Q: What does PBE0-D3(BJ)//ωB97X-D3(BJ) give for the gas-phase dissociation SiMe(OMe)2 → SiMe(OMe) + OCH3 (remark: not checked against measurements)?
A: The bond dissociation energy at 0 K is 3.29 eV.

Q: What does LDA on r2SCAN+rVV10 geometries give for an unsupported 8-cation-layer HfO2 (100) slab cleaved from the tetragonal P42/nmc phase (indices based on a 3.6 × 3.6 × 5.2 Å unit cell, F substituted for 1 O per 37 Å² on each face, 2 F per O removed) (remark: not checked against measurements; it may have no barrier to the lower form; rough, as the bare film leaves this phase; only metastable)?
A: The reaction energy relative to the bare film per O replaced by 2 F, consuming HF and releasing H2O (negative if favorable) is -2.189 eV.